With DD-PBE0 on HSE06 geometries, we obtain for Co incorporated on the Ge sublattice in tetragonal germania (charge -2, spin 3/2, about D2h symmetry, nucleus: Ge with 6 O at 1.81 to 1.93 Å, 2.84 Å from the atom with the most spin, mean of 2 alike) a nuclear quadrupole coupling constant C<sub>Q</sub> of ⁷³Ge of -32.0 MHz and a spin-up minus spin-down electron count in the atom's Voronoi cell of -0.001 electrons.